DFT results

clean (0001) surface of ruthenium, reaction Ru(cymene)(chd) → C16H21Ru* + H* (by C-H scission; Ru(cymene)(chd) = (1,3-cyclohexadiene)(p-cymene)ruthenium) at a full inhibitor layer of butanethiol (bound by BuSH → C4H9S* + ½ H2; 5.7 per nm²), less one molecule per cell,, surface cell area 1.57 nm², p = 10 Pa / transition-state theory on r2SCAN+rVV10 (remark: not checked against measurements; an unconfirmed saddle; with estimated vibrations) / kB T² d ln k/dT for the reaction from the adsorbed state at 250 °C 0.89 eV / log10 of the forward prefactor in s⁻¹ at 250 °C, with the adsorbed state as the initial state 12.3 / log10 of the first-order rate constant for reaction of the adsorbed species, in s⁻¹, at 250 °C 3.7 / log10(k_−1/s⁻¹) for the reverse step at 250 °C 8.6 / log10 of the reaction probability at 250 °C -8.7